Computed values

[RPBE//rev-vdW-DF2] Langmuir–Hinshelwood step CH₃OH* + O* → CH₃O* + OH* on the (0001) surface of Ru precovered with 11.8 O per nm², slab area 1.02 × 10⁻¹⁴ cm² per cell (remark: not checked against measurements): reaction energy for separately adsorbed reactants and products = 0.09 eV
[r2SCAN+rVV10] amorphous SiO₂ film surface with an areal OH density of 4.1/nm², reaction O-H* + MoCp2H2 → O-MoH(C5H5)2* + H2 (MoCp2H2 = bis(cyclopentadienyl)dihydridomolybdenum), 1.45 nm² of surface per supercell (remark: not checked against measurements; one patch of a glass that a learned potential made; the reference surface relaxed to a lower form; the slab has a lower form; the surface rearranged as it relaxed): reaction energy from the separated reactants to the adsorbed products = -0.94 eV, ΔE_rxn (separated reactants → separated products) = -0.87 eV, reaction energy for desorption of the gaseous product = 0.06 eV
[r2SCAN+rVV10//rev-vdW-DF2] the reaction SiH2Cl* → SiH2* + Cl* on Mo(111) (remark: not checked against measurements): reaction energy for separately adsorbed reactants and products = -0.85 eV
[r2SCAN+rVV10] (111) surface of silicon with one Br atop every top-layer Si atom, etch step (*Si)3SiBr + Br(g) → (*Si)2SiBr2 + *Si• (Br• breaking the Si-Si back bond), periodic surface cell, 1.15 nm² in area (remark: not checked against measurements; a ligand bridges two atoms, which the equation doesn't show; its electronic state is in doubt; other bonds change too; the product isn't quite the equation's; without the halogen atom's spin-orbit coupling): reaction energy with the separated reactants as the zero of energy = 2.02 eV
[r2SCAN+rVV10//rev-vdW-DF2] breakdown of CHCHCCHCH already adsorbed on copper (111) into CHCHCCH* and CH* (remark: not checked against measurements): reaction energy for separately adsorbed reactants and products = 1.46 eV
[HSE06-D3(BJ)//r2SCAN+rVV10] 4H-SiC (0001) surface with the remaining sites H-covered, reaction PH2* → PH* + H* (decomposition of an adsorbed fragment; the group's H moves to a surface Si atom that is two bonds from its site) at two neighbouring top atoms (Si-PH2 and bare Si), slab model with a 0.98 nm² lateral cell (remark: not checked against measurements): reaction energy = -0.35 eV
[RPBE//rev-vdW-DF2] decomposition of adsorbed Mo((CH₃)₃CN) to an adsorbed Mo atom and adsorbed (CH₃)₃CN on the Si-terminated (110) surface of Mo₃Si (remark: this method puts whole depositions too far uphill): reaction energy for separately adsorbed reactants and products = 0.43 eV
[RPBE//rev-vdW-DF2] reaction Ir(chd)* + O* → Ir(cyclo[CH2CHCHCHCHCH])* + OH* on Ir(111), chd: 1,3-cyclohexadiene (remark: this method puts whole depositions too far uphill): reaction energy for separately adsorbed reactants and products = 0.24 eV
[r2SCAN+rVV10//rev-vdW-DF2] reaction step from RhCl₃* and AlH₂* to AlH₂Cl* and RhCl₂* on the Rh(111) facet (remark: this method puts whole depositions too far uphill; a bond is so stretched that an adsorbate may be little more than its pieces; the slab's lower magnetic state isn't used): reaction energy for separately adsorbed reactants and products = -1.06 eV
[r2SCAN+rVV10//rev-vdW-DF2] elementary step Co(CH₂CHCH₂)* → Co* + CH₂CHCH₂* on the Al/Co-terminated CoAl(110) slab (remark: this method puts whole depositions too far uphill; the energy of spin polarization is rev-vdW-DF2's; the program warned about an electronic state; the slab's lower magnetic state isn't used): reaction energy for separately adsorbed reactants and products = 0.14 eV
[rev-vdW-DF2//r2SCAN+rVV10] bare (110) face of tungsten, reaction [C2H3O2]* + MoOF4 → F* + [C2H3O2]MoOF3* at a full inhibitor layer of acetic acid (bound by AcOH → C2H3O2* + ½ H2; 7.4 per nm²), 1.48 nm² of surface per supercell (remark: not checked against measurements): reaction energy from the separated reactants to the adsorbed products = 0.37 eV
[rev-vdW-DF2] elementary step ScBr₃* + H* → ScBr₂* + HBr* on Al/Sc-terminated Al₃Sc(111) (remark: this method puts whole depositions too far uphill): reaction energy for separately adsorbed reactants and products = 2.55 eV